Computed values

Compound & Symmetry & System & Functional & Remark & Result & expt. \\
\hline
Hf2ZrNi3Al3 & Amm2, no. 38 & - & PET-OMat-S (machine-learned potential) & - & polycrystalline shear modulus in the Voigt-Reuss-Hill approximation 60.37 GPa; isotropic Young's modulus in the Voigt–Reuss–Hill (VRH) scheme 157.8 GPa; maximum phonon frequency at Γ (simulation cell) 330.4 cm-1; ΔE_mix vs. P-62m ZrNiAl and P-62m HfNiAl -0.120 meV per atom & - \\
Hf2ZrS6 & P-3m1, no. 164 & neutral vacant zirconium site, relative to the pure elements, supercell of 36 atoms & PBE+D3(BJ) & - & defect formation enthalpy ΔH_f 9.30 eV & - \\
InN & F-43m & (110) surface, 3.5 Å film & DFT-PBEsol & - & electron affinity χ 4.34 eV & InN (P63mc): electron affinity = 5.7 eV \\
orthorhombic PtSi & Pnma & (010) surface, 5.4 Å film & DFT-PBEsol & - & mean nearest-neighbour (NN) spacing 2.383 angstrom; film thickness measured between the outermost atomic centers 3.503 angstrom; shortest interatomic distance 2.366 angstrom & - \\
AuCuSn2 & P312, no. 149 & substitutional silver on the copper site (site 1 of 3), doped with 11.1% silver & DFT-r2SCAN & - & N(E) within ~0.4 eV of E_F 0.339 states/eV per atom & - \\
CoFe & - & (010) slab, thickness ≈ 10 Å, indexed as {110} in the underlying cubic cell, Mn substituted for the outermost Fe & DFT-PBE & - & calculated VBM–CBM gap 0.00 eV & - \\
Ti2CN & R-3m, no. 166 & neutral vacant titanium site, relative to the pure elements, supercell of 28 atoms & PET-MAD-S 1.6 (machine-learned potential) & - & defect formation enthalpy ΔH_f 6.30 eV & - \\
Li4AlTaO6 & Amm2, no. 38 & - & DFT-PBEsol & without LO-TO splitting & highest optical phonon frequency at Γ 835 cm-1 & - \\
AlInGaAs3 & Cc, no. 9 & - & PET-OMat-S (machine-learned potential) & - & bulk modulus B_0 58 GPa & - \\
YAlSi & Cmcm, no. 63 & (110) slab, 3.7-Å-thick slab & DFT-PBE & - & mean nearest-neighbour (NN) spacing 2.672 angstrom; film thickness measured between the outermost atomic centers 2.555 angstrom; shortest interatomic distance 2.586 angstrom & - \\
Ge5Si & P3m1, no. 156 & (11-20) slab, 8.1 Å thick hydrogen-passivated film & DFT-HSE06 & - & calculated VBM–CBM gap 1.70 eV & - \\
Ba2TiPbO6 & Fm-3m, no. 225 & substitutional nitrogen on the oxygen site, doped with 16.7% nitrogen & DFT-PBEsol & - & net spin magnetic moment per cell 1 μ_B; maximum site-projected spin moment 0.540 μ_B & - \\
PtS & P42/mmc, no. 131 & (101) slab, 6.0-Å-thick slab & DFT-r2SCAN & - & surface energy σ 0.88 J m-2 & - \\
Ta3Ge4Si2 & C2, no. 5 & (001) slab, 20.0-Å-thick slab & optB86b-vdW & doubtful: it includes the strain energy of another functional's geometry & surface energy σ 2.29 J m-2 & - \\
Mg3SSe2 & P3m1, no. 156 & (11-20) slab, 8.3-Å-thick slab & rSCAN & doubtful: it includes the strain energy of another functional's geometry & surface energy σ 0.55 J m-2 & - \\
Cd6S3SeTe2 & P3m1, no. 156 & neutral vacant sulfur site (site 3 of 3), simulation box of 36 atoms & DFT (LDA) & - & calculated maximum gap around the Fermi energy 0.207 eV; calculated HOMO-LUMO gap 0.207 eV & - \\